DFT results

Within transition-state theory on HSE06-D3(BJ) on r2SCAN+rVV10 geometries, a single Se atom on free-standing monolayer h-BN with a four-atom hole (one N and its three neighbours) whose 6 edge atoms are each terminated by one H (remark: not checked against measurements; the atom probably desorbs more easily than it passes; rough, by a factor of ten or more; no tunnelling) is found to have a lg(k_cross/s⁻¹) for the barrier through the sheet (from the landing site, 25 °C) of -16.5 and a lg(k_cross/s⁻¹) for the barrier through the sheet (from the landing site, 400 °C) of -0.6.
Within transition-state theory on RPBE-D3(0) on r2SCAN+rVV10 geometries, one Ar atom on free-standing monolayer 1H-MoSe2 with one Se vacancy in the upper face (remark: not checked against measurements; bonds of the sheet break open; new bonds form within the sheet; rough, by a factor of ten or more; no tunnelling) is found to have a per-pore rate of crossing the membrane barrier as log₁₀(r/s⁻¹), from the free gas at 25 °C and 1 bar of -137.8 and a per-pore rate of crossing the membrane barrier as log₁₀(r/s⁻¹), from the free gas at 400 °C and 1 bar of -57.7.